{"formula": "La4Se3SF4", "sg": "Fmm2", "xc": "r2SCAN+D3(BJ)", "electron effective mass [m0]": 0.41}
{"formula": "TiGeP2O", "sg": "Cc, no. 9", "xc": "PBEsol", "ΔH_f [eV atom⁻¹]": -0.72}
{"formula": "CaMgZn2Ga", "sg": "I-4m2, no. 119", "xc": "HSE06", "D(E) averaged from about 0.2 eV below to about 0.2 eV above E_F [states/eV per atom]": 0.392, "single-crystal elastic constant C11 [GPa]": 38.74, "single-crystal elastic constant C12 [GPa]": 55.96, "single-crystal elastic constant C13 [GPa]": 46.59, "single-crystal elastic constant C33 [GPa]": 57.36, "single-crystal elastic constant C44 [GPa]": 27.38}
{"formula": "MgZn4O5", "sg": "R3m, no. 160", "xc": "LDA", "remark": "doubtful: it includes the strain energy of another functional's geometry", "ΔH_f [eV atom⁻¹]": -1.96}
{"formula": "HfSSe", "sg": "P3m1, no. 156", "case": "(0001)-plane biaxial strain: -1.5%", "xc": "evGW@r2SCAN", "calculated bandgap [eV]": 1.66}
{"formula": "γ′-trinickel aluminide", "case": "biaxially strained by +1.6% in the (001) plane, cell otherwise fixed", "xc": "EAM (force field)", "remark": "without LO-TO splitting", "highest Γ-point phonon frequency [cm-1]": 364}
{"formula": "Pb3CdSe4", "sg": "C2/m", "xc": "GFN1-xTB (tight binding)", "mean atomic volume [Å³ per atom]": 25.6}
{"formula": "InGa2Sb3", "sg": "I-4m2, no. 119", "case": "pressure: 3 GPa", "xc": "PBEsol", "remark": "without LO-TO splitting", "highest Γ-point phonon frequency [cm-1]": 225}